Simulation summary

Task: estimate the r²SCAN+rVV10 result for Ni1 W2 (#225) (remark: doubtful).
Answer: mean Fermi velocity ⟨vF⟩ 3.708 10⁵ m/s

Task: estimate the GGA-PBEsol result for Nb1 Si2 Zr1 (#47).
Answer: mean Fermi velocity ⟨vF⟩ 5.162 10⁵ m/s

Task: estimate the r²SCAN+rVV10 result for Cd1 Ge1 N2 (#187) (remark: doubtful).
Answer: mean Fermi velocity ⟨vF⟩ 3.233 10⁵ m/s

Q: What does PBEsol+SOC give for hcp Au (+1.6% (11-20) biaxial strain, out-of-plane dimension fixed)?
A: The mean Fermi velocity ⟨vF⟩ is 11.23 10⁵ m/s.

Task: estimate the GGA-PBE result for Cu1 In1 (#166) (remark: doubtful).
Answer: mean Fermi velocity ⟨vF⟩ 11.13 10⁵ m/s

Q: What does r²SCAN give for InSn (P63/mmc) (+1% biaxial strain in the (11-20) plane) (remark: doubtful)?
A: The mean Fermi velocity ⟨vF⟩ is 11.15 10⁵ m/s.

Task: estimate the SCAN result for Nb3Ge (Pm-3m) (remark: doubtful).
Answer: mean Fermi velocity ⟨vF⟩ 3.294 10⁵ m/s

Q: What does PBE+D3(BJ) give for Br2 La1 Zr1 (#160) (biaxial ε∥ = +0.5%, (0001) plane)?
A: The mean Fermi velocity ⟨vF⟩ is 0.991 10⁵ m/s, the strain energy is 0.361 meV atom⁻¹ and the average in-plane normal stress (+ tensile, − compressive) is 0.364 GPa.

Task: estimate the LAK result for CaZnSn2 (P4/mmm) (remark: doubtful).
Answer: mean Fermi velocity ⟨vF⟩ 7.181 10⁵ m/s

Task: estimate the GGA-PBEsol result for ordered Ga0.5Al0.5 (#166) (biaxial ε∥ = +3%, (10-10) plane) (remark: doubtful).
Answer: mean Fermi velocity ⟨vF⟩ 14.36 10⁵ m/s and strain energy 3.470 meV atom⁻¹

Q: What does GGA-PBEsol give for D022 VAl3?
A: The mean Fermi velocity ⟨vF⟩ is 2.135 10⁵ m/s.

Task: estimate the PBE+D3(BJ) result for In3 Lu1 (#221).
Answer: mean Fermi velocity ⟨vF⟩ 7.905 10⁵ m/s

Q: What does WC give for CrB-type CaSi (remark: doubtful)?
A: The mean Fermi velocity ⟨vF⟩ is 3.492 10⁵ m/s.

Q: What does r²SCAN give for ordered W0.5Mo0.5N (#156) (+3% (10-10) biaxial strain, out-of-plane dimension fixed) (remark: doubtful: the k-mesh, or the interpolation on it, may be too coarse)?
A: The mean Fermi velocity ⟨vF⟩ is 3.380 10⁵ m/s.

Q: What does LAK give for Ga1 In1 N1 Sb1 (#156) (remark: doubtful)?
A: The mean Fermi velocity ⟨vF⟩ is 4.578 10⁵ m/s.

Task: estimate the LDA (VWN) result for Sn2PbSi (Pmm2) (+1.5% biaxial strain in the (001) plane).
Answer: mean Fermi velocity ⟨vF⟩ 5.418 10⁵ m/s